First-principles data

Si(100)-(2×1):Cl with one Cl per dimer Si atom, one impact of a neutral 75 eV Ar atom, 0° incidence, aimed 0.1 Å from the midpoint of the widest opening between the uppermost atoms, line of flight 1.90 Å from a Si atom lying 1.2 Å beneath the top and 0.15 Å from another Si atom lying 2.5 Å beneath the top, T_slab = 0 K, depths below the topmost host atom (negative above) / r²SCAN molecular dynamics (remark: the slab is thin for this impact; one trajectory, not a mean) / depth of the projectile (at 523.4 fs) 3.31 Å
hydroxylated monoclinic-HfO2(-111) carrying 2.3 terminal and 2.3 bridging OH/nm², one impact of a neutral 25 eV Ar atom, incident along the surface normal, on a trajectory passing 0.89 Å from the O atom 1.8 Å below the top and 1.97 Å from the O atom 1.3 Å below the top, substrate at 0 K, depth measured down from the topmost host atom, negative above it / r²SCAN molecular dynamics (remark: one trajectory, not a mean) / depth of the projectile (at 37.8 fs) 1.05 Å / depth of the projectile (at 52.5 fs) 1.16 Å / depth of the projectile (at 94.5 fs) 0.29 Å / depth of the projectile (at 111 fs) -0.25 Å / depth of the projectile (at 127.5 fs) -0.83 Å / depth of the projectile (at 160.5 fs) -2.05 Å